Q: What does ωB97M-V//r²SCAN+rVV10 give for the reaction O-H* + Hf(NMe2)4 → O-Hf(NMe2)3* + HNMe2 (Hf(NMe2)4 = tetrakis(dimethylamido)hafnium) at a full inhibitor layer of 1-hexyne (bound by BuCCH + OH* → C6H9* + H2O; 5.0 per nm²), less one molecule per cell, on a-HfO2 with a surface OH coverage of 6.7 per nm² (A = 1.19 nm² per cell) (remark: not checked against measurements; a surface atom is drawn up, over an unknown barrier; an unconfirmed saddle; one patch of a glass that a learned potential made)?
A: The E_TS relative to the separated reactants is 0.63 eV, the activation barrier from the adsorbed state is 1.63 eV and the inhibitor-induced shift in transition-state energy (inhibited minus uninhibited surface, each at its best site) is 2.75 eV.